Simulation summary

According to r2SCAN on HSE06 geometries, a substitutional nickel atom in C (Fd$\bar{3}$m, no. 227) (charge 0, spin 1, about C3v symmetry, nucleus: C with 4 C at 1.53 to 1.55 Å, 3.85 Å from the atom with the most spin, mean of 3 alike) (remark: in a test radical the isotropic part was over 25% off the all-electron value) has an isotropic ¹³C hyperfine coupling a of 8.51 MHz and an axial ¹³C hyperfine coupling b (A∥ = a + 2b) of 1.27 MHz.
At the PBEsol on HSE06 geometries level, a gold dopant on a silicon site in β-SiC (3C polytype, charge +1, spin 1, about C1 symmetry, nucleus: C with 4 Si at 1.88 to 1.89 Å, 6.38 Å from the atom with the most spin) (remark: the ground state is unsure) shows an isotropic ¹³C hyperfine coupling a of 5.13 MHz, an axial ¹³C hyperfine coupling b (A∥ = a + 2b) of 1.42 MHz and a net spin on the atom (in its Voronoi cell) of 0.026 electrons.